Simulation summary

Crystal; Symmetry; Case; Theory; Remark; Result
SiF₃I_ad → SiF₂I_ad + F_ad on PtSi (011) (Si-terminated, axes b < a < c); -; -; rev-vdW-DF2; further bonds break past the saddle; "transition-state Si–F bond length for the bond being broken 1.79 Å; abs(ν_imag) at the TS, rigid slab 115 cm^-1; total net Bader charge of the adsorbed species in the TS geometry -0.46 e; change in forward activation energy on including zero-point energy -0.06 eV"
In-Ga-O in the amorphous phase (In:Ga at. ratio 1:1); -; "O atom (bonded to 2 In and 1 Ga; 2.92 Å from the defect) at an O vacancy holding one H (charge -1; as H on metal; the missing O was bonded to 3 In; nearest metals In at 1.7 Å, In at 1.9 Å, In at 2.4 Å, Ga at 3.4 Å and In at 3.4 Å)"; DFT-r2SCAN; "not checked against measurements; a learned potential made the glass; metals trap two of the electrons, and in HSE06 such forms are almost never as stable as charge +1; without the cell's charged background, about 0.2 eV higher per unit of positive charge; with the core hole its sign may differ"; "initial-state O 1s core-level shift (CLS) from the mean O binding energy in the defect-free film -0.39 eV; O 1s binding energy shift without final-state effects, relative to the same atom in the absence of the defect 0.09 eV"
alpha-Al2O3; R-3c; Cl on O's site next to a vacancy of O, in its lowest form at each charge; DFT-r2SCAN; not checked against measurements; "lowest eigenvalue of the elastic dipole tensor in charge state +1, with the Fermi level at the VBM (positive for lattice expansion) 9.7 eV; intermediate principal component of the defect elastic dipole in charge state +1, Fermi energy at the valence-band maximum, positive for a defect that expands the host 14.3 eV; largest principal elastic dipole component, q = +1, Fermi level referenced to and set at the VBM (positive sign for lattice dilation) 25.8 eV"
H interstitial in amorphous InGaZnO₄; -; mean over sites, Fermi level at the conduction band minimum, against ½H2; HSE06 (relaxed in HSE06); "a learned potential made the glass; not checked against measurements"; "defect formation energy, q = +1 -0.65 eV; ΔEf for q = -1, considering only hydridic H for q = -1 1.06 eV"